r²SCAN and HSE06 gives orthorhombic Eu$_3$GaO$_6$ [Cmc2$_1$] a single-crystal elastic constant C11 of 218 GPa, a single-crystal elastic constant C12 of 74.2 GPa, a single-crystal elastic constant C13 of 90.4 GPa, a single-crystal elastic constant C22 of 218 GPa, a single-crystal elastic constant C23 of 89.3 GPa and a single-crystal elastic constant C33 of 269 GPa. r²SCAN+rVV10 and r²SCAN gives Ba2ScAlS5 [Cmc21] a single-crystal elastic constant C11 of 108 GPa, a single-crystal elastic constant C12 of 30.2 GPa, a single-crystal elastic constant C13 of 35.2 GPa, a single-crystal elastic constant C22 of 65.7 GPa, a single-crystal elastic constant C23 of 40.1 GPa and a single-crystal elastic constant C33 of 69.3 GPa. r2SCAN predicts that tetragonal TiGeO$_4$ [I$\bar{4}$m2] has a single-crystal elastic constant C11 of 368 GPa, a single-crystal elastic constant C12 of 122 GPa, a single-crystal elastic constant C13 of 153 GPa, a single-crystal elastic constant C33 of 264 GPa, a single-crystal elastic constant C44 of 65.6 GPa and a single-crystal elastic constant C66 of 71.6 GPa. r2SCAN gives rhombohedral Zn$_3$BeS$_4$ [R3m] a single-crystal elastic constant C11 of 140 GPa, a single-crystal elastic constant C12 of 55.1 GPa, a single-crystal elastic constant C13 of 46.8 GPa, a single-crystal elastic constant C33 of 165 GPa, a single-crystal elastic constant C44 of 35.1 GPa and a single-crystal elastic constant C14 of 12.8 GPa. r²SCAN+U and HSE06 gives ZrVSi2O7 [C2] a single-crystal elastic constant C46 of 19.9 GPa. r²SCAN and PBEsol+U predicts that monoclinic PdPt$_2$F$_9$ [C2] has a single-crystal elastic constant C11 of 53.6 GPa, a single-crystal elastic constant C12 of 5.2 GPa, a single-crystal elastic constant C13 of 38.5 GPa, a single-crystal elastic constant C22 of 25.1 GPa, a single-crystal elastic constant C23 of 14.8 GPa and a single-crystal elastic constant C33 of 77.6 GPa. r2SCAN predicts that tetragonal In$_2$AlP$_3$ [I$\bar{4}$m2] has a single-crystal elastic constant C11 of 137 GPa, a single-crystal elastic constant C12 of 32.8 GPa, a single-crystal elastic constant C13 of 58.2 GPa, a single-crystal elastic constant C33 of 109 GPa, a single-crystal elastic constant C44 of 50.7 GPa and a single-crystal elastic constant C66 of 26.3 GPa. r²SCAN+U and HSE06 gives LiMoP2O7 [P21] a single-crystal elastic constant C11 of 114 GPa, a single-crystal elastic constant C12 of 50.8 GPa, a single-crystal elastic constant C13 of 53.5 GPa, a single-crystal elastic constant C22 of 120 GPa, a single-crystal elastic constant C23 of 59.6 GPa and a single-crystal elastic constant C33 of 120 GPa.